Calculated properties

wurtzite AlN (P63mc), Ga on Al's site next to interstitial N, charge -3, C1 but nearly Cs symmetry, local vibrational mode: the only one found about its light atoms, mainly a stretch of Al-N
functional: HSE06 at r2SCAN's lattice
harmonic vibrational wavenumber: 963 cm⁻¹

hydroxylated hexagonal La2O3(0001), with 10.0 OH per nm², O atom (in CHO2; bonded to C, and to 2 La of the surface; accepting an H bond from O) of the adsorbed product of the step OH* + HCOOH → O2CH* + H2O, coverage 0.83 per nm²
functional: r2SCAN ΔSCF on r2SCAN+rVV10 geometries
remark: its lab check passed, but had no case like this; one of several forms of this termination; the surface is metastable, as it has a lower form; the substrate's O line converged slowly; the product may have lower forms; a little less sure, as it converged slowly
O 1s BE shift from the substrate signal: 3.81 eV
screening component of the substrate-referenced oxygen 1s binding-energy shift: 1.50 eV

Nb4N3 (I4/mmm), Si at the Nb position (SiNb), most stable of the symmetry-inequivalent sites, chemical-potential limits from the pure elements or the onset of spontaneous vacancies, other compounds neglected
functional: optB86b-vdW on r2SCAN geometries
remark: not checked against measurements
defect formation energy of dissolved Si, Nb-rich chemical potentials, bulk Si reference: 2.97 eV
defect formation energy of dissolved Si, N-rich chemical potentials, bulk Si reference: 0.95 eV

gaseous Fe(iPr-amd)2, name: bis(N,N'-diisopropylacetamidinato)iron
functional: ωB97M-V//ωB97X-D3(BJ)
remark: not checked against measurements; more diffuse functions might bind the anion more; the ion is at best metastable
EA_adiab: -0.28 eV
vertical electron detachment energy of the anion: 0.02 eV

quartz (SiO2) (P3_221), S-S pair (SO–SO), global-minimum configuration found for each charge state
functional: DFT-HSE06
remark: its two charges lie on unlike sites or axes; not checked against measurements
(+1/0) charge transition level above the VBM: 2.20 eV
dε(+1/0)/dP, referenced to the VBM: 77 meV/GPa
pressure coefficient of the depth of the (+1/0) charge transition level below the conduction band edge: 28 meV/GPa

polar orthorhombic (Pca21) HfO2 with Sc on 3.12% of the cation sites and H on 1.56% of the anion sites, fully relaxed, one Hf31ScO63H SQS, uniform shift-across (SA) switching path through Pbcm, O passing through the cation planes
functional: DFT-r2SCAN
remark: the same calculation in r2SCAN+rVV10 missed its lab check; real films switch at far lower fields
homogeneous-switching coercive field from the path's steepest slope, forward: 17.9 MV/cm
intrinsic coercive field from max. dE/dP along the path, backward switching: 18.0 MV/cm

hydroxylated m-HfO2(-111) with 2.3 terminal and 2.3 bridging OH groups per nm², band of the O-H stretch of OH bonded to Hf and Mo (one mode per cell) at the reacting site after the step O-MoF5* + H2O → O-MoF4(OH)* + HF (earlier: MoF6 binds at O-H and loses F as HF), 1.3 nm² surface cell
functional: r2SCAN+rVV10
remark: not checked against measurements; other bonds also changed, which the equation doesn't show; the product may have lower forms
infrared intensity per cell for polarization perpendicular to the surface: 27 km/mol

wurtzite GaN (P6_3mc), P-Ga pair (P_N–Ga_i), μ_tot(q = +2) = 1 μB, μ_tot(q = +1) = 0 μB
functional: HSE06 + one-dimensional multiphonon theory
remark: one charge is never the lowest (negative U); near or past the s-wave limit, so it only shows fast capture; such values missed their lab check badly, and real capture can be far faster
direct multiphonon-emission cross section for conduction-band electron capture at 300 K, q = +2: 8.4e-14 cm²
direct multiphonon-emission cross section for conduction-band electron capture at 150 K, q = +2: 7.9e-14 cm²
direct multiphonon-emission cross section for conduction-band electron capture at 450 K, q = +2: 9.8e-14 cm²
electron trapping coefficient at 300 K via direct multiphonon emission, trap charge state +2 prior to capture: 2.2e-06 cm³/s
apparent activation energy for thermally activated electron capture, from σn(T) near 300 K, capture at charge +2: 0.01 eV

clean NiAl(110) surface, ordered monolayer of the phosphonic acid C11H25O3P (R-PO(OH)2 → RPO3H* + ½ H2, R = undecyl)
functional: r2SCAN+rVV10 on rev-vdW-DF2 geometries
remark: not checked against measurements; a small difference, which magnifies errors
reaction energy per additional molecule as coverage goes from 3.46 to 4.33 nm⁻² (negative if favourable): -3.8 eV

amorphous InGaZnO4 surface carrying 6.9 × 10¹⁴ OH/cm², band of the O-H stretch of hydrogen-bonded OH bonded to Ga and In (the higher in wavenumber of 2 such; one mode per cell) at the reacting site after the step O-H* + WF6 → O-WF5* + HF, 1.2 nm² surface cell
functional: DFT-PBEsol
remark: one small patch, and a learned potential made the glass; the product may have lower forms
average interatomic distance in the bonds that stretch: 0.985 angstrom

Mn at the Σ7(321)[-111] symmetric tilt GB in bcc Mo, substitutional at Mo site, 1.08 solute atoms/nm²
functional: DFT-r2SCAN
minimum Mn-Mo distance: 2.47 angstrom
manganese solute charge by Bader partitioning: -0.02 e
change in grain boundary normal expansion with respect to the clean boundary: -0.06 angstrom

amorphous Nb2O5, one Kr atom, at one cell's lowest site, centred 2.72 Å from the nearest atom of the undisturbed glass, closest contact Kr to O 2.92 Å, at rest
functional: r2SCAN+rVV10
remark: a learned potential made the glass
Bader topological charge of Kr: 0.03 e
max. atomic displ. (host atoms): 0.25 angstrom
distortion energy of the glass matrix: 0.14 eV

4H-SiC (P6_3mc), Ga-Sc pair (GaSi–ScSi), 4H polytype, charge -1, spin 1/2, on the hexagonal site of Si and the quasi-cubic site of Si, about Cs symmetry, nucleus: Si with 4 C at 1.83 to 1.88 Å, 1.83 Å from the atom with the most spin, mean of 2 alike
functional: r2SCAN on HSE06 geometries
spin-up minus spin-down electron count in the atom's Voronoi cell: 0.000 electrons

gaseous LaH(OEt)2, name: diethoxohydridolanthanum
functional: G0W0@ωB97X-D3(BJ)//ωB97X-D3(BJ)
remark: not checked against measurements
binding energy of occupied level 13, counted from the highest, with levels of like energy grouped: 25.3 eV
binding energy of occupied level 14, counted from the highest, with levels of like energy grouped: 29.7 eV

monoclinic Ga2O3, Mg-vacancy pair (MgGa–VGa), 4-fold O-coordinated Ga site (mean distance 1.84 Å) and 6-fold O-coordinated Ga site (mean distance 2.00 Å), total magnetic moment 2 μB for q = -2 and 1 μB for q = -3, metastable configuration for q = -2
functional: DFT-HSE06
remark: the pair isn't bound at some charges; an unsure charge correction; its two charges lie on unlike sites; such values missed their lab check
lattice relaxation energy in charge state -2, starting from the relaxed structure of charge state -3: 1.11 eV
Huang–Rhys factor for lattice relaxation after the charge-state change -3 → -2, evaluated in charge state -2: 28
effective mode energy in charge state -2, one-dimensional -2/-3 configuration coordinate: 33 meV
lattice relaxation energy in charge state -3, starting from the relaxed structure of charge state -2: 1.49 eV
Huang–Rhys factor for lattice relaxation after the charge-state change -2 → -3, evaluated in charge state -3: 38
effective mode energy in charge state -3, one-dimensional -2/-3 configuration coordinate: 35 meV

Sc-doped m-HfO2 (P21/c), 6.25 cat% Sc, with 1.56% compensating O vacancies, on a (111) polar-phase template at -1% epitaxial strain, in its own energetically favored orientation, one Hf30Sc2O63 quasirandom configuration
functional: r2SCAN+rVV10
remark: not checked against measurements; the monoclinic phase is strongly distorted
ΔE relative to the polar Pca2_1 film: 27.8 meV per formula unit

MgAl2O4 in the amorphous state, one N2 molecule, in the limiting constriction of one cell, whose centre lies 1.59 Å from the nearest atom of the undistorted network, shortest contact 2.17 Å for N···Mg
functional: r2SCAN on r2SCAN+rVV10 geometries
remark: not checked against measurements; a learned potential made the glass; bonds of the glass change; what the saddle joins is unconfirmed; a lower path may be missing; the top is approximate, as no saddle converged
permeation energy barrier ΔE_perm (top of the easiest pathway through the glass, with the free gas as zero): 4.11 eV
diffusion barrier (highest point on the lowest-barrier path through the glass, relative to the lowest-energy site): 3.31 eV

Sc-doped m-Hf0.5Zr0.5O2 (P21/c), 12.5 cat% Sc, with 3.12% compensating O vacancies, on a (001) polar-phase template at 0% epitaxial strain, in its own energetically favored orientation, one Hf14Zr14Sc4O62 quasirandom configuration
functional: DFT-PBEsol
remark: not checked against measurements
ΔE relative to the polar Pca2_1 film: -40.8 meV per formula unit

hydroxylated anatase TiO2(001), with 4.7 terminal OH per nm², surface Ti atom (bonded to 5 O, and to O of the adsorbate; 1.5 Å below the adsorbate-free surface's top heavy atom) beside the adsorbed product of the step O-H* + MoO2Cl2 → O-MoO2Cl* + HCl, coverage 0.78 per nm²
functional: PBEsol ΔSCF on r2SCAN+rVV10 geometries
remark: its lab check passed, but had no case like this; the real surface's full reconstruction is left out; the product may have lower forms; less sure for a transition metal in a compound
Ti 2p3/2 BE shift from the substrate signal: 0.03 eV

dissociation of adsorbed HCHO into adsorbed HCO and H on Cl-precovered Rh(111) (6.0 Cl atoms per nm²), supercell area of 1.01 nm²
functional: harmonic transition-state theory on r2SCAN+rVV10//rev-vdW-DF2
remark: the same calculation in rev-vdW-DF2 missed its lab check on clean surfaces' barriers; the slab's lower magnetic state isn't used
log10 of the forward rate constant in s⁻¹ at 200 °C: 11.3
log10 of the forward rate constant in s⁻¹ at 300 °C: 11.4
log10 of the forward rate constant in s⁻¹ at 400 °C: 11.5
log10 of the site-normalized backward rate constant in s⁻¹ at unit coverages, 300 °C: 6.1

atomic I adsorbed on Ni/Si-terminated NiSi(111) precovered with 1.9 Me-amd per nm², 1.54 nm² cell, Me-amd: N,N'-dimethylacetamidinate
functional: r2SCAN+rVV10//rev-vdW-DF2
remark: the same calculation in rev-vdW-DF2 missed its lab check on clean surfaces; the layer rearranges into a higher form than its reference, and a lower one may exist; the search may have missed a lower arrangement of the layer; the clean surface's cell may differ in width
shift in adsorption energy vs. the clean surface (positive if weaker): 0.01 eV

amorphous In-Ga oxide (In:Ga = 1:2), O atom (neighbours Ga at 1.87 Å (which has 5 O), In at 2.10 Å (5 O), In at 2.17 Å (6 O), In at 2.47 Å (6 O)), defect-free, quenched sample 5, 1 eV broadening, energy scale calibrated to ZnO's measured peak
functional: LAK with a full core hole on r2SCAN geometries
remark: such values missed their lab check; a learned potential made the glass
onset energy of the oxygen K-edge NEXAFS spectrum at the 0.25 Mb level: 532.02 eV
O K-edge XAS centroid (528–548 eV): 538.70 eV
O K-edge NEXAFS peak position (1st of 3): 533.5 eV
photon energy of O K-edge absorption peak 2 of 3: 539.3 eV
O K-edge photoabsorption peak location (no. 3 of 3): 543.4 eV

ZnTe (F-43m) with N on 3.12% of the Te sites (5.6×10²⁰ cm⁻³), periodic array of neutral dopants, at the undoped r2SCAN+rVV10 lattice, no spin-orbit coupling
functional: TASK on r2SCAN geometries
remark: the same calculation in HSE06 missed its lab check
increase in the optical absorption threshold energy: -0.288 eV
optical m* for p-type carriers: 0.545 m0
intraband plasma frequency: 1.19 eV

interstitial B at the coincidence interface of tetragonal MoSi2(110) with bcc Ta(110), most stable site, one solute atom per 1.06 nm², matched at 3:7 surface cells, rotated by 24.7°, Ta strained by 1.4% and -3.1%
functional: DFT-r2SCAN
remark: an idealized interface, with no sites tried inside the Ta
shortest B-Si distance from the solute: 1.96 angstrom
shortest B-Ta distance from the solute: 2.26 angstrom
shortest B-Mo distance from the solute: 2.51 angstrom
atoms-in-molecules (AIM) charge of the B solute atom: -2.12 e
atomic volume of the B solute (Voronoi): 9.9 Å³

shorted PbTiO3-based FeCAP (P4mm phase, (001) orientation) with Fe(001) electrodes, 17-cation-layer film, PbO termination, bcc-Fe strained to the film lattice, abrupt monodomain model
functional: PBEsol on r2SCAN+rVV10 geometries
remark: the same calculation in r2SCAN+rVV10 missed its lab check; carriers spilled into the film in r2SCAN+rVV10, so barriers and fields reflect a pinned band edge, not the interface; electrons in the film probably pin an interface's barrier; includes any change in the interface's bonding
n-type Schottky barrier for P away from the electrode relative to P toward it: 0.61 eV

gaseous Cr(C5Me5)(C6H10)(NO) (C6H10 has SMILES C=C(C)C(=C)C), from the crystal with space group P21/c, 4 formula units per primitive cell
functional: rev-vdW-DF2
permanent electric dipole moment (μ): 3.36 D
average Cr–N bond length: 1.661 angstrom
average Cr–C bond length: 2.198 angstrom

O_i near the a-ZrO2/a-Al2O3 interface, host a-ZrO2, depth from interface 1: 5.3 Å, bonded neighbors: 3 Zr at q = +2, 3 Zr at q = -2
functional: DFT-HSE06
remark: one site in one model; the defect moves or rebonds away from this site; its depth differs with its charge
total spin moment in charge state +2: 2 μB
distance from the O atom to its nearest bonded neighbor, Zr, in the +2 charge state: 2.070 angstrom
IAO atomic charge of O for the defect in charge state +2: -0.76 e
maximum Hirshfeld spin moment on a single atom (O), charge state +2: 1.01 μB

CH3OH(ads) → CH3O(ads) + H(ads) on Ru(0001) at a C2H5 precoverage of 5.9 nm⁻², supercell area of 1.02 nm²
functional: harmonic transition-state theory on RPBE//rev-vdW-DF2
remark: the reactant is unbound in this method, so this means little
log10 of the forward rate constant in s⁻¹ at 200 °C: -1.7
log10 of the forward rate constant in s⁻¹ at 300 °C: 0.6
log10 of the forward rate constant in s⁻¹ at 400 °C: 2.2

W(110) (clean), band of the C-C stretch of CH bonded to two C and W (mixed with the bend of CH bonded to two C and two W; bend of CH bonded to two C and W; the highest in wavenumber of 3 such; one mode per cell) at the reacting site after the step aniline → NHPh* + H* (aniline dissociates at a bond to H), 1.1 nm² surface cell
functional: rev-vdW-DF2
remark: the product may have lower forms
average interatomic distance in the bonds that stretch: 1.441 angstrom

Mg and Ti co-doped wurtzite GaN (8.33% and 8.33% of cation sites, respectively), (0001) film, 0% biaxial strain, one Ga40Mg4Ti4N48 SQS, lowest-barrier unconstrained switching path found, 48 f.u.
functional: DFT (LDA)
remark: not checked against measurements
polarization switching barrier: 103.3 meV per formula unit

one Ag adatom on strained Al(111) (εxx = εyy = +3%)
functional: transition-state theory on PBEsol with r2SCAN+rVV10's prefactor
remark: not checked against measurements; the prefactor is assumed, and may be tenfold off
per-path rate constant for adatom exchange with a surface atom at 25 °C: 190000 s⁻¹
per-path rate constant for adatom exchange with a surface atom at 100 °C: 4.5e+06 s⁻¹
per-path rate constant for adatom exchange with a surface atom at 250 °C: 1.7e+08 s⁻¹
per-path rate constant for adatom exchange with a surface atom at 400 °C: 1.3e+09 s⁻¹

bare TiN(100), ordered monolayer of the alkyne C8H6 (R-C≡CH → RCC* + ½ H2, R = phenyl), 3.2 molecules per nm², 2 per cell
functional: optB88-vdW on rev-vdW-DF2 geometries
remark: not checked against measurements; noisy by about 0.05 eV
work function of the bare surface: 3.19 eV